Calculated properties

Task: estimate the r²SCAN result for Ag2CO3 (space group P21/m) (at 7.5 GPa) (remark: without LO-TO splitting).
Answer: highest phonon wavenumber at q = 0 (without LO–TO splitting) 1561 cm-1

Q: What does r²SCAN give for LuSc3O6 (space group R3)?
A: The calculated density is 5.563 g/cc, the mean distance to the closest neighbouring atom is 2.076 Å, the a is 5.408 Å, the cell parameter along the c axis is 14.35 Å and the mean Lu-site bond distance (CN = 3) is 2.159 Å.